Computed values

[r²SCAN] chalcocyanite (CuSO4): phonon free energy F_ph(50 K) = 91 meV/atom, phonon free energy F_ph(100 K) = 89 meV/atom, phonon free energy F_ph(200 K) = 81 meV/atom, phonon free energy F_ph(298 K) = 66 meV/atom, phonon free energy F_ph(600 K) = -11 meV/atom, phonon free energy F_ph(1000 K) = -165 meV/atom
[r²SCAN+U] CoIn2O4 [Fd-3m, cubic]: phonon free energy F_ph(50 K) = 60 meV/atom, phonon free energy F_ph(100 K) = 58 meV/atom, phonon free energy F_ph(200 K) = 49 meV/atom, phonon free energy F_ph(298 K) = 31 meV/atom, phonon free energy F_ph(600 K) = -59 meV/atom, phonon free energy F_ph(1000 K) = -236 meV/atom